Simulation summary

crystal	case	method	remark	coverage-induced shift of the transition-state energy from its clean-surface value, both relative to the gas phase [eV]
Si₃H₈(ads) → SiH₃SiH₂SiH₂(ads) + H(ads) on Si-terminated CoSi₂(111) at an EtCp precoverage of 3.4 nm⁻²	1.49 nm² cell	rev-vdW-DF2	this method missed its lab check on clean surfaces' barriers; the layer has a lower arrangement that the search missed; the barrier may be too high, as the path starts above the reactants' lowest state; the clean surface's cell may differ in width; the clean surface's value is doubtful	1.67
reaction Rh(Me-amd)(CO)2* → Rh(CO)2* + Me-amd* on Rh(111) precovered with 10.2 Si per nm²	1.57 nm² cell, Me-amd: N,N'-dimethylacetamidinate	rev-vdW-DF2	this method missed its lab check on clean surfaces' barriers; the surface itself rearranges; it binds differently on the clean surface	-0.08
loss of one H atom from adsorbed H₂O to the Ru(101̄5) surface, leaving OH* and H*, at a C₂H₅ precoverage of 5.9 per nm²	1.35 nm² cell	RPBE//rev-vdW-DF2	the layer has a lower arrangement that the search missed; the search may have missed a lower arrangement of the layer; it binds differently on the clean surface	0.93
HCHO* → CH₂* + O* on Ir(111) with 2.5 nm⁻² of preadsorbed N,N'-dimethylacetamidinate	1.61 nm² cell, Me-amd: N,N'-dimethylacetamidinate	RPBE//rev-vdW-DF2	the clean surface's value is doubtful; the clean surface's cell may differ in width	0.12
loss of one O atom from adsorbed HCOOH to the Mo(321) surface, leaving CHOH* and O*, at a C₆H₆ precoverage of 1.2 per nm²	1.67 nm² cell	RPBE//rev-vdW-DF2	the clean surface's cell may differ in width	0.10
SiH₂Cl₂* → SiH₂Cl* + Cl* over Ni-terminated δ-Ni₂Si(100) (axes b < a < c) in the presence of 13.4 Si per nm²	1.05 nm² cell	RPBE//rev-vdW-DF2	the surface itself rearranges; it binds differently on the clean surface	1.02
splitting of surface-bound AlH(CH₃)₂ into adsorbed Al(CH₃)₂ and one hydrogen adatom on the aluminum-terminated (110) face of Al₃Ti precovered with 15.0 fluorine atoms per square nanometer	1.4 nm² cell	r2SCAN+rVV10//rev-vdW-DF2	the same calculation in rev-vdW-DF2 missed its lab check on clean surfaces' barriers; the layer has a lower arrangement that the search missed; the saddle has no imaginary mode on a rigid slab; the surface itself rearranges; may include a further rebuilding of the surface; it binds differently on the clean surface	0.40
splitting of H₂* into 2 H* on NiSi(111) terminated by both Ni and Si, with Cl precoverage of 6.9 per nm²	1.16 nm² cell	rev-vdW-DF2	this method missed its lab check on clean surfaces' barriers; DFT didn't follow the whole path; it binds differently on the clean surface	0.39